## CCHCHCHCC on the mixed aluminum/ruthenium-terminated RuAl (110) surface
rev-vdW-DF2 results
remark: this method missed its lab check
formation energy (against CH4(g) and H2(g)): 6.46 eV

## vacant N site near the boundary between Si₃N₄ and GaN(1-100), 3.5 Å into the amorphous Si3N4 from interface 2, at a site bonded to 3 Si, Fermi level at the VBM of GaN, against N2 molecules
HISS results
remark: one site in one model; the defect moves or rebonds away from this site; not checked against measurements
formation energy (charge -1): 8.49 eV

## CH2CH2OH adsorbed on Mo(110) precovered with 1.1 PhMe per nm², 1.75 nm² cell
optB88-vdW//rev-vdW-DF2 results
remark: the same calculation in rev-vdW-DF2 missed its lab check on clean surfaces
formation energy (against CH4(g), H2O(g) and H2(g)): 0.98 eV

## O vacancy holding one H in amorphous In-Ta oxide (In:Ta = 5:1), mean over sites, Fermi level at the conduction band minimum, against ½O2 and ½H2
r²SCAN results
remark: a learned potential made the glass; not checked against measurements; single trapped electrons weren't searched, and may be lower in hybrids
formation energy (charge +1): 3.28 eV